We ran DFT (PBEsol) on Ca2Pd [I4/mcm] and found that its bulk elastic modulus is 42 GPa.
When KNa2MgH5 [Immm] is calculated with PET-OMat-S (machine-learned potential), the bulk elastic modulus is 25 GPa.
When ScGa2AlO6 [R-3] is calculated with MACE-MPA-0 (machine-learned potential), the bulk elastic modulus is 162 GPa.
When CaMgLuWO6 [Cm] is calculated with DFT (PBEsol), the bulk elastic modulus is 165 GPa.
We ran DFT (PBEsol) on TiHfCN [P4mm] and found that its bulk elastic modulus is 265 GPa.
When Cu7Ge [Fm-3m] is calculated with GFN1-xTB (tight binding), the bulk elastic modulus is 76 GPa.
We ran DFT (PBEsol) on ZrWIr6 [P4/mmm] and found that its bulk elastic modulus is 337 GPa.
We ran PET-MAD-S 1.6 (machine-learned potential) on calcium hexafluorosilicate (CaSiF6) [R-3] and found that its bulk elastic modulus is 14 GPa.
When Ti3TaN [Pm-3m] is calculated with N12, the bulk elastic modulus is 188 GPa.
When CaYCuGa [F-43m] is calculated with HSE06 hybrid DFT, the bulk elastic modulus is 54 GPa.
When BaCuGe [P63/mmc] is calculated with PET-MAD-S 1.6 (machine-learned potential), the bulk elastic modulus is 50 GPa.
We ran DFT (PBEsol) on ZnIn2SeS3 [Cm] and found that its bulk elastic modulus is 37 GPa.
We ran rVV10 on Na2CdSTe [P3m1] and found that its bulk elastic modulus is 28 GPa.
We ran PET-OMAD-S+D3(BJ) (machine-learned potential) on NaLiZnSeS [Cm] and found that its bulk elastic modulus is 44 GPa.
When BaScB2O6 [R-3] is calculated with r2SCAN meta-GGA, the bulk elastic modulus is 85 GPa.
We ran SevenNet-l3i5 (machine-learned potential) on Hf2NbAlC4 [Pmmm] and found that its bulk elastic modulus is 230 GPa.
We ran r2SCAN meta-GGA on EuPd2Pt2Ag [Imm2] and found that its bulk elastic modulus is 141 GPa.
We ran PET-OMat-S (machine-learned potential) on MgScCoNi3 [R3m] and found that its bulk elastic modulus is 130 GPa.
We ran PET-OMat-S (machine-learned potential) on PbGe2Si5 [P3m1] and found that its bulk elastic modulus is 63 GPa.
We ran DFT (PBEsol) on Nb2Ni3 [Immm] and found that its bulk elastic modulus is 216 GPa.
When HfFeIrTl [F-43m] is calculated with MACE-MPA-0 (machine-learned potential), the bulk elastic modulus is 161 GPa.
We ran DFT (PBEsol) on CaPd7 [Fm-3m] and found that its bulk elastic modulus is 160 GPa.
We ran SevenNet-l3i5 (machine-learned potential) on Rb2TeCl6 [I4/m] and found that its bulk elastic modulus is 8 GPa.
When Mo2RhNi [P4/mmm] is calculated with PET-OMAD-S (machine-learned potential), the bulk elastic modulus is 248 GPa.
We ran PET-OMat-S (machine-learned potential) on magnesium orthogermanate (Mg2GeO4) [Fddd] and found that its bulk elastic modulus is 106 GPa. In the lab, Mg2GeO4 (phase not stated) shows a bulk modulus of 179 GPa.
We ran optB88-vdW on GaIn3Sb3As [Pmm2] and found that its bulk elastic modulus is 40 GPa.
We ran HSE06 hybrid DFT on LiHf2Ti [P4/mmm] and found that its bulk elastic modulus is 61 GPa.
When ScInAl2N4 [R-3m] is calculated with PET-OMat-S+D3(BJ) (machine-learned potential), the bulk elastic modulus is 211 GPa.
When molybdenum (Mo) [Fddd] is calculated with DFT (PBEsol), the bulk elastic modulus is 263 GPa. Measurements on Mo (bcc, Im-3m) find a bulk modulus of 261.2 GPa (polycrystal, 293 K).
When AgPt2Cu [Pmmm] is calculated with SevenNet-0 (machine-learned potential), the bulk elastic modulus is 172 GPa.
When AgSc2In [Pmmm] is calculated with HSE12s, the bulk elastic modulus is 79 GPa.
We ran DFT (PBEsol) on MgPbSSe [P4/mmm] and found that its bulk elastic modulus is 61 GPa.